| compound | symmetry | case | functional | remark | formation energy [eV] |
|---|---|---|---|---|---|
| monoclinic HfTa$_{5}$C$_{6}$ | C2/m, No. 12 | neutral missing C atom (site 1 of 2), 36-site supercell, all Δμ = 0 relative to the elemental phases | r2SCAN+SOC | doubtful: it includes the strain energy of another functional's geometry | 0.9 |